crystal & symmetry & theory & formation energy from the elements [eV atom⁻¹] \\
\hline
LuNiC$_2$ & Amm2, No. 38 & PBE & -0.30 \\